Calculated properties

| Compound | Symmetry | Functional | Result |
|---|---|---|---|
| LuCu4In | F-43m | r2SCAN | bulk modulus K 123 GPa |
| TeSe2 | C2 | r2SCAN+rVV10 | ΔEf 0.0 eV per atom |